First-principles data

InSr₂NaBr₆ (space group R3), neutral Br vacancy (site 2 of 2), 30-atom host supercell by rev-vdW-DF2 → total spin moment per cell 1 Bohr magnetons, largest local magnetic moment (spin contribution) 0.163 Bohr magnetons
BiTi₂Zr₂Sb (space group I4mm) by DFT-PBEsol → cell volume per atom 21 Å³/atom
Ga₃Mg (space group Pm3̄m), neutral Ga vacancy, 32-atom host supercell by DFT-PBEsol (remark: doubtful) → N(E) within ~0.4 eV of E_F 0.404 states/eV per atom
gallium antimonide (GaSb), Cl-on-Sb substitution, 1/16 substitution by SOGGA11 → calculated highest occupied to lowest unoccupied eigenvalue gap 0.000 eV
AlTa₂ZrC₂ (space group P6₃/mmc), neutral Zr antisite on the Al site, 48-atom host supercell by DFT-HSE06 (remark: doubtful: the average over energy may be far from the value at the Fermi level itself, and can even change the other way) → N(E) within ~0.4 eV of E_F 0.253 states/eV per atom
IrScBaO₆ (space group P312), (112̄0) slab, film 8.0 angstroms in thickness by DFT-PBEsol → specific surface energy 0.7 J/m2
GaHf₃C (space group Cmcm) by rMS-RPBEl (remark: doubtful: it includes the strain energy of another functional's geometry) → E_form -0.7 eV/atom
Al₂Ga₅InAs₈ (space group C2) by DFT-HSE06 → In–neighbour distance averaged over the 4 closest atoms 2.601 Å, Ga–neighbour distance averaged over the 4 closest atoms 2.469 Å
AlZnIr₂ (space group Fm3̄m) by WC → calculated energy band gap 0.0 eV
RuCaP, slab model of the (100) surface, thickness ≈ 12 Å, indices referred to the ordered cell, La substituted for the outermost Ca by DFT-r2SCAN → calculated energy band gap 0.0 eV
MoSi2-type PdTi₂, Ta-on-Ti substitution, 1/18 substitution by r2SCAN+rVV10 → N(E) within ~0.4 eV of E_F 0.693 states/eV per atom
BiPd₂Ba₅ (space group Fmmm), neutral Bi antisite on the Pd site, 32-atom host supercell by DFT-PBEsol → N(E) within ~0.4 eV of E_F 0.779 states/eV per atom